Simulation summary

| Formula | Symmetry | System | Functional | Remark | Result |
|---|---|---|---|---|---|
| Ni(CH2CHCH2)(CH2CCH2) adsorbed on δ-Ni2Si(100) (b < a < c setting) with Ni termination | - | - | rev-vdW-DF2 | - | Bader charge on the adsorbate (net) -0.55 e; ΔΦ_ads at an area of 1.05 nm² per adsorbate -0.55 eV; highest unscaled harmonic adsorbate frequency ω_max 3067 cm^-1 |
| tetragonal titanium trialuminide | I4/mmm | carbon trapped by the aluminum vacancy, the lowest of the inequivalent Al sites, C next to 2 Ti and 3 Al, including the vacancy's formation, C taken from CH4 with release of H2, removed Al referred to the pure element | PBEsol on rescaled r²SCAN geometries | not checked against measurements | E_sol (no ZPE) 3.79 eV; energy of dissolution (r2SCAN ZPVE included) 3.25 eV |
| surface reaction CH2CH2I(ads) + O(ads) → CH2ICH(ads) + OH(ads) on Mo(110) | - | - | harmonic transition-state theory on RPBE//rev-vdW-DF2 | only an estimate, as no saddle converged; a reactant or product has no intact minimum | base-10 logarithm of the per-site forward rate constant in s⁻¹ at 200 °C and unit coverages 5.7; base-10 logarithm of the per-site forward rate constant in s⁻¹ at 300 °C and unit coverages 6.8; base-10 logarithm of the per-site forward rate constant in s⁻¹ at 400 °C and unit coverages 7.6 |
| an isolated pair of neutral Zr and Nb atoms | - | lowest electronic state found, classical scattering by the repulsive part of the potential, by centre-of-mass energy | scalar-relativistic CCSD(T) | not checked against measurements | transport cross section at 100 eV 4.61 Å²; transport cross section at 300 eV 3.04 Å²; transport cross section at 1000 eV 1.70 Å² |
| a-Ga2O3 | - | Ga atom (bonded to 5 O at 1.85 to 2.24 Å), defect-free, quenched sample 4 | r²SCAN with semicore states | such values missed their lab check; a learned potential made the glass | C_Q(⁷¹Ga) 15.6 MHz |
| clean (0001) facet of Ru | - | reaction Ru(EtCp)(dmpd) → C14H19Ru* + H* (by C-H scission; Ru(EtCp)(dmpd) = (2,4-dimethylpentadienyl)(ethylcyclopentadienyl)ruthenium) at a full inhibitor layer of pyridine (bound by pyridine → pyridine*; 2.5 per nm²), less one molecule per cell,, 1.57 nm² cell, gas at 10 Pa | transition-state theory on optB88-vdW//r²SCAN+rVV10 | not checked against measurements; an unconfirmed saddle; with estimated vibrations | Arrhenius activation energy for reaction from the adsorbed state (250 °C) 0.37 eV; lg(k/s⁻¹) for the reaction starting from the adsorbed state, 250 °C 9.5; log10(k_−1/s⁻¹) for the reverse step at 250 °C 6.2; log10 of the reactive sticking coefficient at 250 °C 0.0 |
| In-doped wurtzite AlN with In on 25% of cation sites | - | stress-free, one quasi-random Al36In12N48 cell | r²SCAN+rVV10 | - | average Born effective charge of Al perpendicular to the c axis 2.57 e; mean Z*33 of Al (3 ∥ c) 2.69 e; average Born effective charge of In perpendicular to the c axis 2.67 e; mean Z*33 of In (3 ∥ c) 2.90 e; average Born effective charge of N perpendicular to the c axis -2.60 e; mean Z*33 of N (3 ∥ c) -2.75 e |
| formation of Mo(NH2)(CO)* and CO* from Mo(NH2)(CO)2* on the Mo/N-terminated (001) facet of β-phase Mo2N | - | - | harmonic transition-state theory on optB88-vdW//rev-vdW-DF2 | the same calculation in rev-vdW-DF2 missed its lab check on barriers; the surface itself rearranges | log10 of the rate constant of the forward reaction in s⁻¹ at 200 °C 1.9; log10 of the rate constant of the forward reaction in s⁻¹ at 300 °C 3.7; log10 of the rate constant of the forward reaction in s⁻¹ at 400 °C 5.0 |
| GaH2(PH3) + H channel of gas-phase GaH3(PH3) dissociation | - | - | CCSD(T)//ωB97X-D3(BJ) | not checked against measurements | dissociation energy at 0 K 3.45 eV |
| the reaction RuCp2(g) → Ru(s) + 15/2 C(s) + 5/2 CH4(g) | - | - | optB88-vdW//rev-vdW-DF2 | this method missed its lab check, putting depositions too far uphill | electronic energy change of the reaction, ΔE -4.75 eV; reaction Gibbs energy at 200 °C with all gaseous species at partial pressures of 1 bar -5.61 eV; reaction Gibbs energy at 300 °C with all gaseous species at partial pressures of 1 bar -5.77 eV; reaction Gibbs energy at 400 °C with all gaseous species at partial pressures of 1 bar -5.93 eV |
| Ta(N(CH3)2)N adsorbed on N-terminated ε-TaN(10-11) | - | - | rev-vdW-DF2 | - | Bader charge on the adsorbate (net) 0.20 e; ΔΦ_ads at an area of 1.12 nm² per adsorbate -0.62 eV; highest unscaled harmonic adsorbate frequency ω_max 3006 cm^-1 |
| surface reaction CHCHCHCHCH_ads → CHCHCHCCH_ads + H_ads on single-crystal Cu(111) | - | - | rev-vdW-DF2 | not checked against measurements | reaction energy with each species adsorbed separately 0.44 eV |
| antipolar o-HfO2 (Pbca) containing 12.5 cation% Ce in successively filled adjacent cation layers perpendicular to [010] of the polar phase | - | stress-free, Hf28Ce4O64 cell | r²SCAN+rVV10 | - | CN_eff(Ce) 6.8; average bond distance of Ce to its bonded neighbors 2.269 Å; CN_eff(Hf) 6.8; average bond distance of Hf to its bonded neighbors 2.139 Å; CN_eff(O) 3.4; average bond distance of O to its bonded neighbors 2.149 Å |
| surface reaction CH3CHOH_ads → CH3CHO_ads + H_ads on single-crystal Co(0001) | - | - | harmonic transition-state theory on RPBE//rev-vdW-DF2 | - | log10 of the rate constant of the forward reaction in s⁻¹ at 200 °C 7.5; log10 of the rate constant of the forward reaction in s⁻¹ at 300 °C 8.6; log10 of the rate constant of the forward reaction in s⁻¹ at 400 °C 9.4; log₁₀(k_−1/s⁻¹), reverse step, per site with θ = 1 for each reacting adsorbate, T = 300 °C 3.0 |
| pair of neutral He and B atoms in vacuum | - | lowest electronic state found, head-on collision, by centre-of-mass energy | scalar-relativistic ωB97M-V | not checked against measurements | turning-point distance for a collision energy of 1 eV 1.510 Å; turning-point distance for a collision energy of 3 eV 1.082 Å; turning-point distance for a collision energy of 10 eV 0.768 Å; turning-point distance for a collision energy of 30 eV 0.562 Å; turning-point distance for a collision energy of 100 eV 0.3643 Å; turning-point distance for a collision energy of 300 eV 0.207 Å |
| pair of neutral N and Ti atoms in vacuum | - | lowest electronic state found, relative to the separate atoms | scalar-relativistic ωB97M-V | not checked against measurements | pair interaction energy at an interatomic distance of 1.4 Å -3.848 eV |
| gaseous RuMeF | - | name: fluoro(methyl)ruthenium | CCSD(T)//ωB97X-D3(BJ) | not checked against measurements | ionization energy (adiabatic) 8.54 eV; vertical electron affinity EA_v 1.74 eV |
| pair of neutral Mo and Ba atoms in vacuum | - | lowest electronic state found, relative to the separate atoms | scalar-relativistic MP2 | not checked against measurements | pair interaction energy at an interatomic distance of 0.8 Å 651.2 eV; pair interaction energy at an interatomic distance of 0.9 Å 415.1 eV; pair interaction energy at an interatomic distance of 1 Å 271.5 eV; pair interaction energy at an interatomic distance of 1.1 Å 177.1 eV; pair interaction energy at an interatomic distance of 1.2 Å 117.4 eV; pair interaction energy at an interatomic distance of 1.3 Å 77.05 eV |
| beta-silicon nitride | - | Si_{N}–V_{N} pair, on the N site with 3 Si neighbours at a mean 1.73 Å and the N site with 3 Si neighbours at a mean 1.74 Å, net spin 1 μB at charge +3 and 0 μB at charge +2 | DD-r²SCAN | the pair isn't bound at some charges; such barriers missed their lab check, and real ones can be far lower | hole capture barrier Eb (classical, CCD, initial charge state q = +2) 0.00 eV; activation barrier for capture of a hole at charge +2, Marcus model 0.00 eV |
| polar o-ZrO2 co-doped on the cation sublattice with Lu (6.25%) and Nb (6.25%) | - | stress-free, one quasi-random Zr28Lu2Nb2O64 cell, lowest unconstrained path found for polarization reversal in 32 formula units | DFT (r2SCAN) | not checked against measurements; its saddle is one of uniform reversal | polarization switching barrier 31.4 meV per formula unit |
| O-site vacancy in 3:1 In:Ga amorphous oxide (cation atomic ratio) | - | 180-atom sample no. 2 | HSE06 (relaxed in HSE06) | a learned potential made the glass; not checked against measurements; the RPA puts such levels lower in energy | CTL (+2/0) depth from the CBM, most stable site at each charge -0.48 eV |
| a-In-Zn-O (cation ratio In:Zn = 2:1) | - | In atom (bonded to 6 O; 3.92 Å from the defect) at an O vacancy (charge +2; the missing O was bonded to 3 In; nearest metals In at 2.2 Å, In at 2.2 Å, In at 2.8 Å, In at 3.3 Å and In at 3.6 Å) | LAK on r²SCAN geometries | such values missed their lab check, which had only other elements; a learned potential made the glass; includes a lasting rearrangement of the glass | quadrupole coupling constant C_Q of ¹¹⁵In -261 MHz |
| a-Ga-Zn-O (cation ratio Ga:Zn = 5:1) | - | Ga atom (bonded to 5 O; 2.44 Å from the defect) at interstitial H (charge -1; as H on metal; nearest metals Ga at 1.6 Å, Ga at 2.4 Å, Ga at 2.9 Å, Ga at 3.0 Å and Zn at 3.1 Å) | HSE06 on r²SCAN geometries | such values missed their lab check; a learned potential made the glass; usually not the lowest form at this charge | C_Q(⁷¹Ga) 18.6 MHz |
| aqueous reaction Si(NH2)2(OH)-N(SiH3)2 + HF + H3O⁺ (Si–N cleavage, silicon nitride cluster model) | - | 3 further explicit waters, etchant at 1 mol/L, its parts already together, associative path | PBE0-D3(BJ)/SMD//B3LYP-D4 | this method missed its lab check; probably overstates the barrier, as another protonated group would leave first; ωB97M-V's Si-N barriers are far below those from measured etch rates | Δ‡G at 25 °C (greatest increase from the reactants or any preceding local minimum) 38.6 kJ mol⁻¹; log10(k_Eyring/s⁻¹) per bond at 25 °C with 1 mol/L pre-associated etchant 6.0 |
| inverse perovskite Ti3InC | - | r2SCAN structure | LAK | - | Sharvin conductance per unit area through the (001) plane 0.465 ×10¹⁵ S/m²; Sharvin conductance per unit area through the (110) plane 0.436 ×10¹⁵ S/m²; Sharvin conductance per unit area through the (111) plane 0.436 ×10¹⁵ S/m² |
| gas-phase reaction Rh(Me-amd)(cod) → Rh(cod) + Me-amd | - | Me-amd: N,N'-dimethylacetamidinato, cod: 1,5-cyclooctadiene | PBE0-D3(BJ) | - | d_min(Rh-N) to the leaving ligand in the reactant 2.070 Å; longest Rh-N bond length to the leaving ligand in the reactant 2.073 Å; Wiberg-Mayer bond order to the leaving group (total) 0.82; Bader fragment charge of the leaving ligand before dissociation -0.46 e; electronic bond dissociation energy without fragment relaxation 412 kJ mol⁻¹ |
| Lu-doped wurtzite Al0.67Sc0.33N with Lu on 2.08% of cation sites | - | stress-free, one quasi-random Al31Sc16LuN48 cell, lowest unconstrained path found for polarization reversal in 48 formula units | HSE06 on r²SCAN+rVV10 geometries | not checked against measurements | polarization switching barrier 60.2 meV per formula unit |
| amorphous In-Ga-Zn oxide (In:Ga:Zn = 1:1:2) | - | O atom (neighbours Ga at 1.86 Å (which has 4 O), Zn at 1.96 Å (4 O), In at 2.08 Å (6 O)), defect-free, quenched sample 4, rearranged to a lower form, 1 eV broadening, energy scale calibrated to ZnO's measured peak | r²SCAN with a full core hole | not checked against measurements; a learned potential made the glass | O K-edge absorption cross section at the 1st of 2 peaks 0.97 Mb; cross section at the 2nd of 2 maxima in the O K-edge NEXAFS 0.49 Mb |
| homogeneous gas reaction in which RhCl(CO) oxidatively adds HCl to afford RhHCl2(CO) | - | - | transition-state theory with Eckart tunneling on PW6B95-D3(BJ)//ωB97X-D3(BJ) | the same calculation in ωB97M-V missed its lab check on rates; needs a change of spin, so may be far slower; may be far slower at low pressure; a path in another spin may be far faster | common logarithm of the limiting high-pressure second-order rate constant in cm³/(molecule·s) at 100 °C via the triplet pathway -17.7; common logarithm of the limiting high-pressure second-order rate constant in cm³/(molecule·s) at 200 °C via the triplet pathway -16.4; common logarithm of the limiting high-pressure second-order rate constant in cm³/(molecule·s) at 300 °C via the triplet pathway -15.5; common logarithm of the limiting high-pressure second-order rate constant in cm³/(molecule·s) at 400 °C via the triplet pathway -14.9 |
| amorphous In-Ga-Zn oxide (In:Ga:Zn = 1:3:2) | - | O atom (bonded to 1 In, 1 Ga and 2 Zn; 2.84 Å from the defect) at interstitial H (charge -1; as a hydroxyl; nearest metals Ga at 2.4 Å, Zn at 2.6 Å, In at 3.0 Å, Ga at 3.1 Å and Zn at 3.3 Å) | HSE06 on r²SCAN geometries | such values missed their lab check; a learned potential made the glass; metals trap two of the electrons, and in HSE06 such forms are almost never as stable as charge +1; includes a lasting rearrangement of the glass | ¹⁷O NMR quadrupolar coupling parameter C_Q 2.02 MHz |
| OH-terminated α-cristobalite SiO2(101) bearing 4.9 single Si–OH groups per square nanometer | - | Si atom (in Cl3H2HfO3Si; bonded to 3 O, and to O of the surface) of the adsorbed product of the step Si-O-H* + HfCl4 → Si-O-HfCl3* + HCl (earlier: SiCl4 binds at O-H and loses Cl as HCl, then H2O replaces the grafted group's Cl with OH, releasing HCl (three times)), coverage 0.61 per nm² | HSE06 ΔSCF on r²SCAN+rVV10 geometries | its lab check passed, but had no case like this; the product may have lower forms | BE(Si 2p3/2) relative to E_vac of the surface prior to adsorption (single-line experimental calibration) 108.31 eV; binding energy offset of the silicon 2p3/2 photoemission peak from the substrate's own peak -0.38 eV |
| thulium-doped ZrO2 in the polar Pca2_1 phase, Tm on 12.5% of cation sites with compensating V_O on 3.12% of O sites | - | stress-free, one quasi-random Zr28Tm4O62 cell, single domain, axis 1 the long one and 3 along the polarization as counted from fluorite | DFT (PBEsol) | not checked against measurements; functionals disagree widely | d33 -0.9 pm/V; d33,f (clamped film, along c) -1.55 pm/V |